Simulation summary

- gaseous NiCl2(SMe2), name: dichloro(dimethyl sulfide)nickel: ωB97X-D3(BJ) zero-point vibrational energy 2.199 eV
- reactant complex of the gas-phase oxidative addition Ir(acac)(cod) + HI → IrH(acac)(cod)I, singlet; acac: acetylacetonate, cod: 1,5-cyclooctadiene: PBE0-D3(BJ)//ωB97X-D3(BJ) (remark: not checked against measurements) ΔH(298 K) relative to separated reactants -61.1 kJ mol⁻¹
- amorphous In-Ga-Zn oxide (In:Ga:Zn = 2:1:2), Zn atom (bonded to 4 O; 3.87 Å from the defect) at an O vacancy holding one H (charge -1; as H on metal; the missing O was bonded to 2 Ga and 1 Zn; nearest metals Zn at 1.7 Å, Ga at 1.8 Å, Ga at 2.6 Å, Zn at 2.9 Å and In at 3.2 Å): r2SCAN (remark: not checked against measurements; a learned potential made the glass; it may ionize in a larger cell; metals trap two of the electrons, and in HSE06 such forms are almost never as stable as charge +1; includes a lasting rearrangement of the glass; without the cell's charged background, about 0.2 eV higher per unit of positive charge; with the core hole its sign may differ) initial-state Zn 1s core-level shift (CLS) from the mean Zn binding energy in the defect-free film 0.17 eV, initial-state Zn 1s core-level shift (CLS) from the same atom's binding energy in the pristine structure 0.06 eV
- gaseous RuCpCl(CO)2: PBE0-D3(BJ) molecular dipole moment 5.83 D, E(HOMO) -6.59 eV, theoretical E_gap (HOMO-LUMO) 4.96 eV, zero point energy 272.4 kJ mol⁻¹, standard molar entropy at 298 K 432 J/(mol K), harmonic frequency of the mode with the highest IR intensity 2108 1/cm
- the aqueous cleavage of the Ge-Si bond of GeH2(SiH3)-SiH3 (a cluster model of SiGe) by acid hydrolysis with H3O⁺, 3 further explicit waters, etchant at 1 mol/L, direct path with no adduct: r²SCAN-D4/SMD//B3LYP-D4 (remark: this method missed its lab check; ωB97M-V's barriers for Ge and SiGe are far above those from measured etch rates) Gibbs energy of activation at 25 °C taken as the largest increase from the reactants or any preceding minimum 190.6 kJ mol⁻¹, base-10 logarithm of the per-bond Eyring rate in s⁻¹ at 25 °C and an etchant concentration of 1 mol L⁻¹ -20.6
- bilayer of α-In2Se3-type In2S3 (fourfold side down) sliding from AbBcA BaAcB to AbBcA CbBaC stacking, sites lettered from the bottom, anions in capitals: rev-vdW-DF2 (remark: not checked against measurements; rough, as the gap is nearly or fully closed; a layer's own planes slip at some shifts, so it may keep its form only by symmetry) change in the electrostatic potential rise from the vacuum below to the vacuum above -5.1 mV, switchable P_2D (half the absolute change in vertical dipole per area) 0.022 pC/m
- amorphous InGaZnO4 with a low mass density of 5.24 g cm⁻³, O atom (neighbours Ga at 1.85 Å (which has 4 O), In at 2.07 Å (5 O), Zn at 2.07 Å (5 O)), defect-free, quenched sample 2, 1 eV broadening, energy scale calibrated to ZnO's measured peak: LAK with a full core hole on r²SCAN geometries (remark: not checked against measurements; a learned potential made the glass) σ_peak of the O K-edge absorption (single peak) 1.06 Mb
- HfO2/SiO2 on Si(001), Si atom (bonded to 1 H at 1.55 Å, 2 O at 1.71 to 1.73 Å and 2 Si at 2.36 to 2.43 Å; bonded to the added H; 0.3 Å into the Si from the Si/SiO2 interface at the channel's upper face) at interstitial H (charge -1; 0.4 Å into the Si from the Si/SiO2 interface at the channel's upper face) in a stack: HSE06 (remark: one small model of the interface) IAO-derived net atomic charge q(Si) in the ground state 0.92 e